Q: What does r²SCAN give for Sc2PbH2 (I4/mmm)?
A: The magnetic moment is 0.00 μ_B/atom.

Q: What does GGA-PBE give for InSb2Te (R-3m)?
A: The magnetic moment is 0.00 μ_B/atom.